Computed values

tetragonal NpPd2Si2 (No. 139), +3.6% (110) biaxial strain by HSE06 hybrid DFT (remark: not the ground state) => calculated energy band gap 0.00 eV